r2SCAN+U predicts that MgCoO₂ (No. 123) has a net moment of 0.00 μB/atom.